Simulation summary

compound	space group	method	average nearest-neighbor distance at the 6-coordinate In site [angstrom]
InWN3	P21/m	PBEsol	2.412
Li2LaInTe4	P2/m	r2SCAN	3.061
InAgSe2	P2/m	r2SCAN	2.774
In3AsS2Se4	Cm	r2SCAN+D3(BJ)	2.732
In2CrN3	C2/m	PBEsol	2.271
Gd3Na2InS6	C2/m	PBEsol	3.022
YInCu2Te4	P2/m	r2SCAN	3.015